Crystal; Symmetry; Functional; Refractive index n for 589 nm light polarised nearly normal to the b–c plane; Refractive index for 589 nm light polarised parallel to the b-axis; Principal index of refraction at λ = 589 nm with vibration direction 5° from c
La3Si2O8F; C2/c, no. 15; r2SCAN shifted to the HSE06 gap; 1.78; 1.80; 1.81